Simulation summary

| Crystal | Symmetry | Functional | avg. NN distance at the Na site (6 neighbors) [Å] |
|---|---|---|---|
| Bi1 Na2 Sb1 Se4 | P2/m | HSE06 | 3.046 |
| Na3Ag2AuCl6 | C2/m | PBEsol | 2.778 |
| Cs3 Fr2 H6 Na1 | Cm | r2SCAN | 2.798 |
| Au1 Cl2 H1 Na4 | P2/m | HSE06 | 2.831 |
| Na2LaBiTe4 | P2/m | r2SCAN | 3.280 |
| Cs2 I4 In1 Na1 | P2/m | r2SCAN | 3.389 |